Calculated properties

ThPr₂S₅ (space group Pnma, No. 62) by r2SCAN+rVV10 => bulk modulus 78 GPa
LiSiSe₂ (space group P2/m, No. 10) by HSE06 => theoretical least direct gap 2.04 eV, theoretical band gap with spin-orbit coupling 1.98 eV
Au₇Pd₃ (space group C2/m, No. 12) by r2SCAN => bulk modulus 162 GPa
Ti₁₃Sc₃C₈ (space group R3̄m, No. 166) by r2SCAN => bulk modulus 133 GPa
Hg₂Be₃Si₅As₁₀ (space group I4̄, No. 82) by r2SCAN+rVV10 => magnetic moment 0.00 μB per atom
Os₅Ti₄Si (space group P4/mmm, No. 123) by PBEsol => bulk modulus 278 GPa
LiHCO₃ (space group P1̄, No. 2), scheme: MBD-FI, parts: layers by HSE06+MBD-FI (on r2SCAN+rVV10's structures) (remark: unreliable with an alkali metal) => exfoliation energy in HSE06+MBD-FI 69.8 meV/Å²
Nb₃Lu₂N (space group P4/nmm, No. 129) by r2SCAN => theoretical band gap 0.00 eV
La₆O₁₀ (space group C2/m, No. 12) by r2SCAN => volume 16.2 Å³ per atom
Zn₃Se₂S (space group Imm2, No. 44) by DD-r2SCANH with spin-orbit coupling => excess of the least direct gap over the band gap by DD-r2SCANH 0.00 eV
YK₃H₆ (space group P2₁/c, No. 14) by r2SCAN => magnetic moment 0.00 μB per atom
Al₂PbO₄ (space group Cmcm, No. 63) by r2SCAN, of the electrons alone, at long wavelengths => birefringence 0.027, refractive index 1.919; vs experiment: Al2PbO4 (phase not stated): refractive index 1.85 (at 589 nm, least principal value)
Ag₅Hg₂In₅S₁₂O₄₈ (space group P2/m, No. 10) by HSE06 => formation energy -1.29 eV per atom
Al₄MgAs₄Te (space group P2₁, No. 4) by a search for surface states (r2SCAN) (remark: may differ on a face or cut of like energy) => theoretical part of the gap that surface states fill 0.30 eV, theoretical reach of filled surface states into the gap 0.00 eV, theoretical reach of empty surface states into the gap 0.30 eV
Bi₂Ta₄Zr₂Na (space group I4/mmm, No. 139), (001) slab by r2SCAN => work function 1.93 eV
Gd₃K₃O₅NH (space group Cm, No. 8), (001) slab by r2SCAN (remark: may be polar) => surface energy 0.62 J/m²